Computed values

## NbMoPt6 (P4/mmm)
GGA-PBEsol results
lattice parameter a: 3.940 angstrom
length of lattice vector c: 7.868 angstrom
calculated density: 18.48 g/cm^3
average nearest-neighbour interatomic distance: 2.782 angstrom
shortest center-to-vertex distance in the Nb coordination polyhedron: 2.781 angstrom
maximum distance from Nb to its first-shell neighbors: 2.786 angstrom